First-principles data

crystal & symmetry & system & theory & result \\
\hline
SnGeTe2 & R3m & temperature: 600, bands: hse06, carriers: electrons, doping: 19 & phonons at Γ and the response to a field (r2SCAN+rVV10) & static dielectric constant εs (AMSET input) 157.6; effective polar-optical-phonon (POP) energy 17 meV \\
BiGaO3 & R3c & - & r²SCAN & low-frequency dielectric constant 37.9 \\
strontium oxide SrO2 & I4/mmm & - & r²SCAN & low-frequency dielectric constant 12.3 \\
YScH2O2 & P-4m2 & - & r²SCAN & net magnetization 0.00 μ_B/atom \\
Ag2HgGeS4 & I-42m & (105) surface plane & r²SCAN & surface energy per unit area 0.39 J/m^2 \\
Se2O5 & P21/c & (10-1) surface plane & r2SCAN+rVV10 & surface energy per unit area 0.19 J/m^2 \\
intermetallic CaMg6Zn3 & P63mc & - & r²SCAN & principal plasma energy ratio ħω_p,mid/ħω_p,max 0.94; solar absorptance of a flat surface 18 %; visible light transmittance of a film 10 nm thick 24 %; negative of the ratio of the real to the imaginary part of the permittivity at 300 nm 2.46; 300 nm reflectivity 77 %; reflectance difference between polarizations at 300 nm 2 points \\
AtBr & Cmc21 & - & r2SCAN+D4 & formation enthalpy -0.08 eV atom⁻¹ \\